Computed values

Crystal	Case	Method	Remark	Result
gaseous As(NH2)(NHtBu)	name: amido(tert-butylamido)arsenic	ωB97M-V//ωB97X-D3(BJ)	not checked against measurements	adiabatic ionization potential 5.89 eV
gaseous B(NH2)(NHtBu)	name: amido(tert-butylamido)boron	ωB97M-V//ωB97X-D3(BJ)	not checked against measurements	adiabatic ionization potential 5.11 eV
gaseous PH2(NiPr2)	name: (diisopropylamino)phosphine	CCSD(T)//ωB97X-D3(BJ)	not checked against measurements; the ion is at best metastable	adiabatic ionization potential 7.48 eV
gaseous ZrH(iPr)2	name: hydridodiisopropylzirconium	ωB97M-V//ωB97X-D3(BJ)	not checked against measurements	IE_ad (rearranged cation structure) 5.20 eV
gaseous Cr(CO)4(CNMe)	name: tetracarbonyl(methyl isocyanide)chromium	PBE0-D3(BJ)//ωB97X-D3(BJ)	not checked against measurements; the double hybrid and the other functionals disagree; a ground state's spin is unsure	adiabatic ionization potential 7.03 eV
gaseous [ZnCl2]2	name: zinc dichloride dimer	PBE0-D3(BJ)//ωB97X-D3(BJ)	not checked against measurements; this method's vertical and adiabatic electronic energies are in an impossible order, so at least one is poor	adiabatic ionization potential 10.80 eV
gaseous GeCl3(OEt)	name: trichloro(ethoxy)germane	CCSD(T)//ωB97X-D3(BJ)	not checked against measurements; the ion is at best metastable	adiabatic ionization potential 10.25 eV
gaseous Co(NCMe)	name: (acetonitrile)cobalt	ωB97M-V//ωB97X-D3(BJ)	not checked against measurements; a ground state's spin is unsure; spin-contaminated	adiabatic ionization potential 5.40 eV